At the rev-vdW-DF2 level, CN/Ir(111) shows a net Bader charge on the adsorbate of -0.50 e, a work function change on adsorption (one adsorbate per 1.03 nm²) of 0.28 eV and a highest harmonic wavenumber of the adsorbate of 1837 cm-1. At the LDA on r²SCAN+rVV10 geometries level, the 180-degree domain wall lying in the (110) plane of tetragonal PbTiO3 (out-of-plane-polarized, biaxial in-plane strain ε∥ = -1%) (remark: not checked against measurements; may not be converged with the cell's length) shows a barrier for the whole wall to move one step of 233.7 mJ/m². According to HSE06-D3(BJ)//r²SCAN+rVV10, the reaction Si-H* + GaEt3 → Si-GaEt2* + C2H6 (ligand exchange on a hydrogen-ended surface) on Si(100)-2×1 fully terminated by H–Si–Si–H dimers (simulation cell of area 1.18 nm²) (remark: its k-points omit Γ, so the gap may be too wide) has a lowest unoccupied level of the slab (after the step, with any gaseous product gone, relative to vacuum) of -3.10 eV. According to RPBE//r²SCAN+rVV10, the reaction AlBr2* + F* + HBr(g) → AlBr3* + HF(g) at a top Al atom (originally bonded to 2 O and 2 F) on amorphous Al2O3 with 7.2 F/nm² (cell area 1.11 nm²) (remark: not checked against measurements; a state may be metastable; one patch of a glass that a learned potential made; the surface is metastable, as it has a lower form) has a reaction energy of the ligand's uptake of 1.33 eV. According to r2SCAN, tin at the coincidence-lattice interface of copper (111) with the titanium-terminated (111) face of TiN (solute at its lowest-energy site, one per 0.66 nm², with TiN strained -2.4% and -2.4% to fit a 4:3 surface-cell match at 30° rotation) (remark: an idealized interface, with no sites tried inside the TiN) has a shortest Sn-Cu distance from the solute of 2.51 Å, a shortest Sn-Ti distance from the solute of 2.84 Å, a Bader charge of the Sn solute of -0.22 e, a Hirshfeld magnetic moment of the Sn solute of 0.00 μB and a Voronoi volume of the Sn solute of 13.5 Å³. According to r²SCAN on HSE06 geometries, a P atom occupying a N lattice site in GaN (charge +1, spin 1/2, about C1 symmetry, nucleus: N with 4 Ga at 1.92 to 1.97 Å, 3.22 Å from the atom with the most spin) has a quadrupole coupling eQVzz/h of ¹⁴N of -0.34 MHz and a net spin on the atom (in its Voronoi cell) of 0.080 electrons. At the HSE06 level, the H interstitial near the interfaces of a Hf0.5Zr0.5O2/SiO2/Si(001) gate stack (2.0 Å into the amorphous Hf0.5Zr0.5O2 from interface 3, the second interface of SiO2 with Hf0.5Zr0.5O2, bonded to 1 O at charge +1, bonded to 1 Hf + 1 Zr at charge -1, Fermi level at the VBM of Si, against H2 molecules) (remark: one site in one model; not checked against measurements) shows a formation energy (charge +1) of -0.07 eV. According to B3LYP-D4/C-PCM, the second transition state in the aqueous cleavage of the Si-N bond of Si(OH)3-NHSi(OH)3 (a cluster model of silicon nitride) by F⁻ (3 further explicit waters, etchant at 1 mol/L, associative path; at this point: H transfer) has a Si-N distance (bond to the leaving group) of 1.916 Å and a magnitude of the imaginary frequency of 1023 cm-1. At the r²SCAN+rVV10 level, polar orthorhombic (Pca21) HfO2 with Ba on 3.12% of the cation sites and compensating vacancies on 1.56% of the O sites ((001) film at +1% biaxial strain, one quasi-random Hf31BaO63 cell, single domain, axis 1 the long one and 3 along the polarization as counted from fluorite) (remark: not checked against measurements) shows an elastic constant C44 of 92 GPa, an elastic constant C55 of 83 GPa and an elastic constant C66 of 117 GPa. According to RPBE ΔSCF on r²SCAN+rVV10 geometries, a Cl atom (bonded to In) of intact adsorbed InCl3 on uncovered (111) face of CoSi2 with a terminal silicon–cobalt–silicon trilayer (adsorbed at a surface density of 0.91 × 10¹⁴ per cm²) (remark: not checked against measurements; at best metastable, as a reacted form is lower; a charge-transfer final state, so the main line may lie higher) has a core-level Cl 2p3/2 binding-energy shift (relative to Cl bonded to In in gaseous InCl3, after adding the adsorbate-free surface's work function) of -2.50 eV. At the HSE06 level, a missing O atom complexed with an Al atom occupying a Zr lattice site in ordered Hf0.5Zr0.5O2 (Pc) (polar orthorhombic phase, Hf and Zr in alternate (001) planes, charge +2, spin 1/2, on the O site with 2 Hf and 2 Zr at a mean 2.19 Å, about C1 symmetry, nucleus: O with 2 Zr at 2.04 to 2.29 Å and 1 Hf at 2.07 Å, 2.61 Å from the atom with the most spin) shows an isotropic ¹⁷O hyperfine coupling a of -16.1 MHz, an axial ¹⁷O hyperfine coupling b (A∥ = a + 2b) of -11.5 MHz, a quadrupole coupling eQVzz/h of ¹⁷O of 1.65 MHz, a field-gradient asymmetry η of 0.67, a net spin on the atom (in its Voronoi cell) of 0.065 electrons and a net s spin on the atom (in its PAW sphere) of 0.002 electrons. At the LAK on r²SCAN geometries level, a Ga atom (bonded to 4 O; 3.21 Å from the defect) at an O vacancy (charge +2; the missing O was bonded to 4 Ga; nearest metals Ga at 1.9 Å, Ga at 2.1 Å, Ga at 2.4 Å, Ga at 2.6 Å and Ga at 3.1 Å) in amorphous Ga2O3 (remark: such values missed their lab check; a learned potential made the glass) shows a quadrupole coupling C_Q of ⁷¹Ga of 12.9 MHz.